Computed values

According to vdW-DF3-opt2, Rb2NaP (P63/mmc, No. 194) has a single-crystal elastic constant C33 of 21.94 GPa, a single-crystal elastic constant C44 of 10.23 GPa, a ν_VRH of 0.255, a polycrystalline longitudinal sound velocity of 3.221 km s⁻¹, a transverse wave speed c_T in a polycrystalline solid of 1.846 km s⁻¹ and a θ_D from the mean sound velocity of 190.0 K. At the PBEsol+U level, rutile VO2 (+2.25% shear deformation between [110] and [001]) shows a DOS within ~0.2 eV of E_F of 0.535 states/eV per atom, a spin polarization near E_F of 100 % and a largest atomic spin magnetic moment of 1.185 μ_B. According to PET-MAD-S 1.6+D3(BJ) (machine-learned potential), C14H14N4O4 (P-1) (at 4 GPa) (remark: without LO-TO splitting) has a highest phonon wavenumber at q = 0 (without LO–TO splitting) of 3261 cm⁻¹. At the PET-OMat-S (machine-learned potential) level, Mn2RuGaN (P4/mmm, No. 123) (remark: without LO-TO splitting) shows a highest phonon wavenumber at q = 0 (without LO–TO splitting) of 587 cm⁻¹. According to PET-MAD-S 1.6 (machine-learned potential), Rb2SbSeCl5 (I4mm, No. 107) has a single-crystal elastic constant C44 of 10.52 GPa, a ν_VRH of 0.254, a polycrystalline longitudinal sound velocity of 2.740 km s⁻¹, a transverse wave speed c_T in a polycrystalline solid of 1.573 km s⁻¹ and a θ_D from the mean sound velocity of 167.1 K. According to DFT (PBEsol), Pb4CdS4Te (I4/m, No. 87) (remark: doubtful) has a harmonic mean of the directional hole effective masses of 0.384 m₀. According to DFT (PBEsol), Sr2Ag2MnO2Se2 (I4/mmm) has a transverse wave speed c_T in a polycrystalline solid of 2.331 km s⁻¹ and a θ_D from the mean sound velocity of 296.9 K. At the LAK level, cubic double perovskite Sr2AlNbO6 (-1.5% isotropic strain within the (001) plane) shows an electron effective mass of 0.93 m₀. At the r2SCAN meta-GGA level, Co5Al4 (I4/mmm, No. 139) (remark: doubtful: the cells may be in different spin or electronic states, so their differences needn't come from the stated change) shows a magnetic moment per atom of 0.7 Bohr magnetons per atom. At the HSE06 hybrid DFT level, SrCuInS3 (Cmcm, No. 63) (uniaxial strain ε = -1.5% along [001]) shows a computed band gap of 1.6 eV. At the DFT (PBEsol) level, Ag2CdGeSeTe3 (Cm) (Cm order with 50% unlike pairs) shows an atomic volume of 30 Å³ per atom. According to TM, In3Ga2NSb4 (Imm2, No. 44) has a DOS within ~0.2 eV of E_F of 0.160 states/eV per atom. According to r²SCAN+rVV10, Mn2CoS2O4 (Cm) (+0.8% uniaxial strain along [010]) has an atomic volume of 13 Å³ per atom. At the GLLB-SC level, N (P63/mmc, No. 194) (-2% isotropic strain within the (0001) plane) (remark: doubtful) shows a harmonic mean of the directional hole effective masses of 3.485 m₀. According to r²SCAN+D3(BJ), Sc2CF2 (R-3m, No. 166) (+0.75% shear deformation between [11-20] and [0001]) has a mean nearest-neighbour distance of 2.210 angstrom, a shortest C nearest-neighbour distance of 2.270 angstrom and a first-shell C bond distance (max.) of 2.271 angstrom. At the r²SCAN+SOC level, ScPtAu2 (P4/mmm) (on the lattice of ScPtPd2) shows a DOS within ~0.2 eV of E_F of 0.756 states/eV per atom. According to PBE0, C6H18Si2S (C2/c, No. 15) has a computed band gap of 6.7 eV. At the DFT (PBEsol) level, CdHgS2 (P4/mmm, No. 123) shows a DOS within ~0.2 eV of E_F of 0.272 states/eV per atom, an average v_F of 5.367 10⁵ m/s, a G_Hill of 28.68 GPa, an E_Hill of 77.16 GPa, a single-crystal elastic constant C11 of 122.1 GPa and a single-crystal elastic constant C12 of 64.26 GPa. At the HLE17 level, Al6PAs5 (R3) shows a computed minimum direct band gap of 2.533 eV. At the HSE06 hybrid DFT level, Ga2Te5 (I4/m, No. 87) (uniaxial strain ε = +3% along [100]) shows an atomic volume of 34 Å³ per atom. At the MACE-MPA-0 (machine-learned potential) level, Ta2W6NbCo (Amm2, No. 38) shows a formation energy from the elements of 0.0 eV/atom. According to PET-OMAD-S (machine-learned potential), Zn4S2SeTe (Aem2) has an atomic volume of 22 Å³ per atom. At the HSE06 hybrid DFT level, TiHf2S3Se3 (R3, No. 146) (remark: doubtful: it includes the strain energy of another functional's geometry) shows a formation energy from the elements of -1.5 eV/atom. According to SevenNet-0 (machine-learned potential), CsNa3S2 (P-4m2, No. 115) has a formation energy from the elements of -0.9 eV/atom. According to r2SCAN meta-GGA, Sc3IrRhGa (I4/mmm, No. 139) has an atomic volume of 17 Å³ per atom. According to HSE06 hybrid DFT, Sc2Zr3Co2 (C2/m, No. 12) (6 GPa) has a DOS within ~0.2 eV of E_F of 0.800 states/eV per atom. According to HSE06 hybrid DFT, Mg2CuAu3Zn10 (Cm, No. 8) has a DOS within ~0.4 eV of E_F of 0.235 states/eV per atom. At the PET-OMat-S (machine-learned potential) level, RbNaPb2P2 (P3m1, No. 156) shows a formation energy from the elements of -0.2 eV/atom. According to PET-OMat-S (machine-learned potential), In2Ga2Al3As7 (R3m, No. 160) (remark: without LO-TO splitting) has a highest phonon wavenumber at q = 0 (without LO–TO splitting) of 358 cm⁻¹. At the HSE06 hybrid DFT level, fergusonite LuNbO4 (+4.5% isotropic strain within the (001) plane) shows a computed minimum direct band gap of 5.442 eV and a median ħω of optical transitions of 9.981 eV. At the r²SCAN-L level, Au3TeF8 (C222) shows a DOS within ~0.4 eV of E_F of 0.522 states/eV per atom. At the HSE12 level, C20Br14N4 (P-1, No. 2) (3 GPa) shows a computed band gap of 2.1 eV.